- a-InGaZnO (In:Ga:Zn = 1:2:1), O atom (bonded to 1 Ga and 2 Zn; 2.93 Å from the defect) at interstitial H (charge -1; as H on metal; nearest metals Zn at 1.7 Å, Ga at 1.9 Å, Ga at 2.5 Å, Ga at 2.8 Å and Zn at 3.1 Å): HSE06 on r2SCAN geometries (remark: such values missed their lab check; a learned potential made the glass; usually not the lowest form at this charge; includes a lasting rearrangement of the glass) ¹⁷O quadrupole coupling constant (C_Q) 5.22 MHz
- a-InGaZnO4 cooled at a rate of 3 × 10¹² K/s, O atom (bonded to 1 Ga and 3 Zn; 3.31 Å from the defect) at an O vacancy holding one H (charge -1; as H on metal; the missing O was bonded to 2 Ga and 1 Zn; nearest metals Zn at 1.4 Å, Ga at 1.4 Å, Ga at 2.0 Å, Zn at 3.4 Å and Zn at 3.7 Å): r²SCAN (remark: such values missed their lab check; a learned potential made the glass; it may ionize in a larger cell; metals trap two of the electrons, and in HSE06 such forms are almost never as stable as charge +1) ¹⁷O quadrupole coupling constant (C_Q) -2.78 MHz, quadrupole asymmetry parameter η 0.52
- amorphous indium-zinc oxide (1:5 In:Zn), O atom (bonded to 2 In and 2 Zn; 2.61 Å from the defect) at an O vacancy (charge 0; the missing O was bonded to 3 In and 2 Zn; nearest metals In at 1.5 Å, Zn at 2.2 Å, Zn at 2.3 Å, In at 2.6 Å and In at 2.6 Å): HSE06 on r2SCAN geometries (remark: such values missed their lab check; a learned potential made the glass; the sign means little, as η is near 1) ¹⁷O quadrupole coupling constant (C_Q) 2.83 MHz
- amorphous In-Zn oxide (In:Zn = 1:3), O atom (bonded to 2 In and 2 Zn; to 2 In and 1 Zn without the defect; 2.93 Å from the defect) at interstitial H (charge -1; as H on metal; nearest metals Zn at 1.7 Å, In at 1.9 Å, Zn at 2.6 Å, Zn at 2.8 Å and Zn at 3.2 Å): LAK on r2SCAN geometries (remark: such values missed their lab check; a learned potential made the glass; usually not the lowest form at this charge) ¹⁷O quadrupole coupling constant (C_Q) 3.96 MHz